First-principles data

AlN(10-10), with one OH on each top Al and one H on each top N, after adsorbing 6.5 HF per nm², 0.93 nm² cell; r2SCAN+rVV10 (remark: a rebuilt layer, which a real surface needn't reach; the starting surface has a lower form); highest occupied level of the slab's upper half (relative to vacuum) -5.49 eV; lowest unoccupied level of the slab's upper half (relative to vacuum) -0.70 eV
hydroxylated anatase TiO2 (001) surface, terminal OH density 4.7 nm⁻², following replacement of 3.1 OH nm⁻² by Cl, simulation cell with a 1.28 nm² cross-section parallel to the surface; HSE06//r2SCAN+rVV10; highest occupied level of the slab's upper half (relative to vacuum) -8.73 eV; lowest unoccupied level of the slab's upper half (relative to vacuum) -5.45 eV
amorphous Al2O3 with OH (rearranged, 0.9 HCl adsorbed per nm²), simulation cell with a 1.11 nm² cross-section parallel to the surface; HSE06//r2SCAN+rVV10 (remark: a rebuilt layer, which a real surface needn't reach; one patch of a glass that a learned potential made); highest occupied level of the slab's upper half (relative to vacuum) -7.47 eV; lowest unoccupied level of the slab's upper half (relative to vacuum) -2.23 eV
amorphous InGaZnO4 with OH (rearranged, 5.2 HF adsorbed per nm²), simulation cell with a 1.16 nm² cross-section parallel to the surface; HSE06//r2SCAN+rVV10 (remark: a rebuilt layer, which a real surface needn't reach; one patch of a glass that a learned potential made); highest occupied level of the slab's upper half (relative to vacuum) -8.10 eV; lowest unoccupied level of the slab's upper half (relative to vacuum) -3.87 eV